finite-field PBEsol run on H-terminated Ge(111) (one H per surface Ge atom), those unreacted Ge-H bonds that were held in place (4 per cell) around the step Ge-H* + SiMe3(NMe2) → Ge-SiMe3* + HNMe2, simulation cell of 1.2 nm² (remark: not checked against measurements; the product may have lower forms; each bond is taken as a local mode) finished: ΣI_IR of their stretches (after the step, E ∥ surface normal) = 75 km/mol
finite-field PBEsol run on β-Si₃N₄(0001) with surface densities of 6.0 nm⁻² for NH₂ and 6.0 nm⁻² for NH, those unreacted N-H bonds that were held in place (19 per cell) around the step N-H* + Si(nPr)Cl3 → N-Si(nPr)Cl2* + HCl, simulation cell of 1.5 nm² (remark: not checked against measurements; each bond is taken as a local mode) finished: total stretching-mode intensity IIR before the reaction step (surface-normal field) = 193 km/mol